Simulation summary

When MoO₂Cl₂ on clean Pt(111) (undissociated, 0.94 molecules/nm²) is calculated with r2SCAN+rVV10 (remark: the program warned about an electronic state; partly dissociated, with a bond stretched by over 18%), the closest bonding distance of adsorbate Mo to surface Pt is 2.48 Å, the closest bonding distance of adsorbate Cl to surface Pt is 2.33 Å, the closest bonding distance of adsorbate O to surface Pt is 2.09 Å, the largest change in Mo–Cl bond distance upon adsorption is 0.483 Å and the largest change in Mo–O bond distance upon adsorption is 0.094 Å.